Computed values

1. adsorbed BH<sub>3</sub> on Mo(110) with preadsorbed O at 10.7 atoms/nm², simulation cell of 1.12 nm² in the surface plane: rev-vdW-DF2 (remark: the layer has a lower arrangement that the search missed) d<sub>min</sub>(B–Mo), adsorbate B to surface Mo 2.30 angstrom, d<sub>min</sub>(H–Mo), adsorbate H to surface Mo 1.96 angstrom, d<sub>max</sub>(B-H) within the adsorbate 1.26 angstrom
2. BCl<sub>3</sub>/β-Mo<sub>2</sub>N(001) (clean surface), molecularly adsorbed at 0.69 per nm²: rev-vdW-DF2 (remark: the surface is metastable, as it has a lower form; at best metastable, as a reacted form is lower in r2SCAN+rVV10) d<sub>min</sub>(B_ads-Mo_surf) 2.25 angstrom